First-principles data

crystal & symmetry & theory & remark & formation energy [eV per atom] & experiment \\
\hline
Y2ScN3 & Cmc21 & PBEsol & - & -1.76 & - \\
Mn2Ge & I4/mmm & r²SCAN & - & -0.15 & - \\
YZr₂N₃ (yttrium zirconium nitride) & P3̄m1 & LDA & doubtful: it includes the strain energy of another functional's geometry & -2.40 & - \\
TiRhCuSn & F-43m & r²SCAN & - & -0.48 & - \\
MgZrPd2 & Fm-3m & r²SCAN & - & -0.71 & - \\
intermetallic Pt₃Cu₂In & Cmmm & r2SCAN+SOC & doubtful: it includes the strain energy of another functional's geometry & -0.31 & - \\
Li₉SiGe₂ & Immm & r²SCAN & - & -0.32 & - \\
TiMn₂Sb (titanium manganese antimonide) & Fm3̄m & vdW-DF2 & doubtful: it includes the strain energy of another functional's geometry & 0.24 & - \\
theta-Al2Cu & I4/mcm & MACE-MPA-0 (machine-learned potential) & - & -0.15 & formation enthalpy -9.75 kcal/mol (298 K) \\
InGa3ScAlN6 & R3 & LAK & doubtful: it includes the strain energy of another functional's geometry & -0.90 & - \\
Hf₂Zr₄Pt₃AuNi₂Al₆ & Cm & LDA & doubtful: it includes the strain energy of another functional's geometry & -0.87 & - \\
Zr2NiGeSi & C2/m & SevenNet-l3i5 (machine-learned potential) & - & -0.91 & - \\